DFT results

* a-InGaZnO4 (low density, 5.53 g/cc), O atom (bonded to 3 In and 1 Ga; 3.59 Å from the defect) at an O vacancy holding two H (charge +2; as one H on metal and a hydroxyl; the missing O was bonded to 3 In and 1 Ga; nearest metals Ga at 1.9 Å, In at 2.3 Å, In at 2.4 Å, In at 2.6 Å and In at 3.5 Å): HSE06 on r2SCAN geometries (remark: such values missed their lab check; a learned potential made the glass; includes a lasting rearrangement of the glass) ¹⁷O quadrupolar coupling constant C_Q -2.44 MHz
* amorphous In-Zn oxide (In:Zn = 1:3), O atom (bonded to 2 In and 2 Zn; 2.68 Å from the defect) at interstitial H (charge -1; as a hydroxyl; nearest metals Zn at 2.6 Å, In at 2.7 Å, In at 2.8 Å, Zn at 2.9 Å and Zn at 2.9 Å): r²SCAN (remark: such values missed their lab check; a learned potential made the glass; it may ionize in a larger cell; metals trap two of the electrons, and in HSE06 such forms are almost never as stable as charge +1) ¹⁷O quadrupolar coupling constant C_Q 3.49 MHz, EFG asymmetry parameter η 0.76
* a-In-Ga-O (cation ratio In:Ga = 1:5), O atom (neighbours Ga at 1.87 Å (which has 4 O), Ga at 1.93 Å (4 O), Ga at 2.01 Å (4 O); 1.69 Å from the defect) at an O vacancy (charge +2; the missing O was bonded to 3 Ga; nearest metals Ga at 1.7 Å, Ga at 2.1 Å, Ga at 2.2 Å, Ga at 2.4 Å and Ga at 3.2 Å): LAK on r2SCAN geometries (remark: such values missed their lab check; a learned potential made the glass) ¹⁷O quadrupolar coupling constant C_Q 5.60 MHz, EFG asymmetry parameter η 0.23
* a-In-Ga-O (cation ratio In:Ga = 3:1), O atom (bonded to 3 In at 2.11 to 2.17 Å), undefected host, quenched structure no. 4: r²SCAN (remark: such values missed their lab check; a learned potential made the glass) ¹⁷O quadrupolar coupling constant C_Q 3.80 MHz, EFG asymmetry parameter η 0.74